Task: estimate the DFT-r2SCAN result for AgZr6N4 (space group Cmcm).
Answer: Ag 4d PDOS at EF (states/eV/Ag atom) 0.094, Zr 4d PDOS at EF (states/eV/Zr atom) 0.56 and N 2p PDOS at EF (states/eV/N atom) 0.10

Q: What does DFT-r2SCAN give for KAl(SO4)2 (space group C2/m)?
A: The 2p-projected electron count per O site in the occupied bands is 4.9 and the occupied O 2p band center relative to the valence band maximum is -3.07 eV.

Q: What does r²SCAN+rVV10 give for Ba5SiO4Br6 (space group C2/c)?
A: The me* (4° from [10−1]) is 0.47 m0, the me* (9° from [101]) is 0.70 m0 and the me*[010] is 0.75 m0.

Task: estimate the DFT-HSE06 result for NaCN2H (space group Pbcm).
Answer: theoretical direct band gap 5.56 eV and theoretical SOC-corrected band gap 5.56 eV

Q: What does DFT-r2SCAN give for NaMgZn2F8 (space group C2/m)?
A: The m(Zn) is 0.17 μB.

Q: What does GW (G₀W₀@r²SCAN) give for SbS2 (space group C2/m)?
A: The theoretical direct band gap is 1.37 eV, the quasiparticle weight at the valence band maximum is 0.75, the quasiparticle weight at the conduction band minimum is 0.77, the theoretical SOC-corrected band gap is 1.36 eV and the theoretical minimum direct band gap with spin-orbit coupling is 1.36 eV.

Q: What does r²SCAN shifted to the HSE06 gap give for MgMnCrS4 (space group C2/c)?
A: The theoretical optical absorption onset relative to Eg is 0.12 eV, the photon energy hν at the 10 per micron onset of direct absorption is 0.96 eV, the α_dir(589 nm) is 3.3 per μm and the limiting efficiency of a 0.5-micrometre-thick solar cell based on the direct absorption spectrum is 24.7 %.

Task: estimate the DFT-r2SCAN result for LaPd12 (space group I4/mmm).
Answer: optical dielectric constant (real part, 633 nm) -6.2 and imaginary part of the relative permittivity at 633 nm 20

Q: What does DFT-HSE06 give for Ca2ScSbO6 (space group C2/m)?
A: The theoretical electronic band gap is 5.5 eV.

Task: estimate the r²SCAN+U result for AgMn2SnCl8 (space group P2/m).
Answer: m(Mn) 4.44 μB and m(Sn) -0.21 μB

Q: What does DFT-r2SCAN give for V2MoPt (space group P4/mmm)?
A: The reflectance at 450 nm is 57 %, the reflectance at 550 nm is 63 %, the reflectance at 633 nm is 66 % and the reflectance at 650 nm is 66 %.

Task: estimate the DFT-r2SCAN result for Ba6Tl5 (space group Immm).
Answer: average Ba Bader charge 1.11 e and average Tl Bader charge -1.33 e